compound & system & method & remark & defect level (+2/+1) above the valence band edge of monolayer WS2 [eV] \\
\hline
S vacancy with 2 F atoms added near the interface between amorphous HfO2 and monolayer WS2 & 1.5 Å from interface 1 in monolayer WS2 & HSE06+D3(BJ) & one site in one model; a metastable level; includes a wider rearrangement of the stack; involves a charge at which the stack's own anions bond to each other; this method missed its lab check & 0.69 \\